Simulation summary

We ran DFT (PBEsol) on W8Hg (I4/mmm) and found that its min. optical phonon freq. at Γ (imag. as negative) is 63.14 cm⁻¹.
We ran r2SCAN meta-GGA on AgF2 (P21/c, monoclinic) (+1% (001) biaxial strain, out-of-plane dimension fixed) and found that its min. optical phonon freq. at Γ (imag. as negative) is 49.26 cm⁻¹.
When Pd3MgO6 (Cmmm, orthorhombic) is calculated with r2SCAN meta-GGA, the min. optical phonon freq. at Γ (imag. as negative) is 154.6 cm⁻¹, the average lattice thermal conductivity at room temperature is 27.64 W/m·K and the direction-averaged lattice contribution to the thermal conductivity at room temperature with every element isotopically pure is 28.86 W/m·K.
We ran DFT (PBEsol) on BaCa3CdTe5 (Cm) and found that its min. optical phonon freq. at Γ (imag. as negative) is 26.42 cm⁻¹, its mean clamped-ion dielectric constant is 7.921 and its zero-frequency electronic refractive index (directional average) is 2.814.
We ran r2SCAN meta-GGA on AlInGa2As3Sb (Amm2) (+3% biaxial strain in the (001) plane) and found that its min. optical phonon freq. at Γ (imag. as negative) is 39.15 cm⁻¹.
We ran DFT (PBEsol) on KICl (Cm, monoclinic) and found that its min. optical phonon freq. at Γ (imag. as negative) is 10.69 cm⁻¹, its mean clamped-ion dielectric constant is 3.320 and its zero-frequency electronic refractive index (directional average) is 1.822.
We ran r2SCAN meta-GGA on In2Al2As3P (Amm2) and found that its min. optical phonon freq. at Γ (imag. as negative) is 51.07 cm⁻¹, its average lattice thermal conductivity at room temperature is 22.66 W/m·K and its direction-averaged lattice contribution to the thermal conductivity at room temperature with every element isotopically pure is 22.71 W/m·K.
When ZrTi2Pd3Zn6 (Imm2, orthorhombic) is calculated with r2SCAN meta-GGA, the min. optical phonon freq. at Γ (imag. as negative) is 39.34 cm⁻¹.